First-principles data

r²SCAN gives V3N2 in C2/m, No. 12 a calculated E_gap of 0.00 eV.
GW (G₀W₀@r2SCAN) predicts that AcAlO3 in Pm-3m, No. 221 (start: r²SCAN) has a calculated E_gap of 6.24 eV.
G0W0 with spin-orbit coupling predicts that In4Se3S in R3m, No. 160 has a calculated E_gap of 1.50 eV.
HSE gives KAg2AsO4 in I-42m a calculated E_gap of 1.80 eV.
r²SCAN gives Pt2Si3 in P63/mmc, No. 194 a calculated E_gap of 0.00 eV.
HSE predicts that Cs2Ag2ZrSe4 in P42/mcm has a calculated E_gap of 2.71 eV.
G0W0 with spin-orbit coupling predicts that Lu2Te3 in Fddd, No. 70 has a calculated E_gap of 1.39 eV.
HSE06+D3 gives Tb2S3 in Pnma, No. 62 (remark: 4f levels left out) a calculated E_gap of 1.15 eV.
HSE gives Ca6ZrO8 in Fm-3m, No. 225 a calculated E_gap of 5.78 eV.
r²SCAN predicts that Ta2MnAl3 in P63/mmc, No. 194 has a calculated E_gap of 0.00 eV.
HSE predicts that CdSiAsP in I212121, No. 24 has a calculated E_gap of 1.85 eV.
r²SCAN gives Fe3Ni2 in R-3m, No. 166 a calculated E_gap of 0.00 eV.
r²SCAN gives RuIr2 in P-3m1, No. 164 a calculated E_gap of 0.00 eV.
r2SCAN+U predicts that TiVO4 in P2/c, No. 13 has a calculated E_gap of 0.36 eV.
HSE predicts that GaSiO3 in I41/a, No. 88 has a calculated E_gap of 4.41 eV.
DD-RSH-CAM predicts that CaSi2O5 in Pbam has a calculated E_gap of 9.13 eV.